First-principles data

Crystal	System	Theory	Remark	Result
3C-SiC:Zn (F-43m, 1.56% of Si sites, [Zn] = 7.6×10²⁰ cm⁻³)	regularly spaced neutral dopants, constrained to the pristine r2SCAN cell, no SO coupling	r2SCAN meta-GGA	not checked against measurements	total magnetic moment per dopant 2 Bohr magnetons; spin magnetic moment at the Zn site 0.17 Bohr magnetons; magnetic moment on the neighbours of Zn 0.64 Bohr magnetons
rhombohedral InGaZnO4 (R3m) with Te substituting for 11.1% of the Ga (1.4×10²¹ dopants per cm³)	crystalline, Ga and Zn in distinct layers, ordered neutral dopants, lattice constants fixed at pristine r2SCAN values, dopant site symmetry m, SOC neglected	LAK on r²SCAN geometries	not checked against measurements; another form is close in energy, and other methods may prefer it	total magnetic moment per dopant 1 Bohr magnetons; spin magnetic moment at the Te site 0.50 Bohr magnetons; magnetic moment on the neighbours of Te 0.26 Bohr magnetons
rutile GeO2 (P42/mnm) containing 1.5×10²¹ cm⁻³ substitutional Mo on Ge sites (4.17% site fraction)	regularly spaced neutral dopants, constrained to the pristine r2SCAN cell, no SO coupling	TASK on r²SCAN geometries	not checked against measurements	total magnetic moment per dopant 2 Bohr magnetons; spin magnetic moment at the Mo site 1.78 Bohr magnetons; magnetic moment on the neighbours of Mo -0.07 Bohr magnetons
cubic SrTiO3 (Pm-3m) with Ta on 12.5% of the Ti sites (2.1×10²¹ cm⁻³)	periodic array of neutral dopants, at the undoped r2SCAN lattice, no spin-orbit coupling	HSE06 on r²SCAN geometries	not checked against measurements; forms that distort the whole host were lower; unreliable, as the coarse k-mesh may polarize the carriers falsely	total magnetic moment per dopant 0.19 Bohr magnetons; spin magnetic moment at the Ta site 0.00 Bohr magnetons; magnetic moment on the neighbours of Ta -0.01 Bohr magnetons